Fm-3m NbN(100) on F-43m GaN(100) by r2SCAN+rVV10 with HSE06 band edges (remark: this method failed a lab check: a barrier's change between two metals on one substrate) -> electron barrier 1.30 eV, hole barrier 1.71 eV
SrZrO₃/BaTiO₃ (substrate: LaScO₃(001)) by a dielectric-dependent hybrid with spin–orbit coupling -> hole barrier from the first layer into the second -0.929 eV, calculated first layer's gap 5.90 eV, calculated second layer's gap 3.10 eV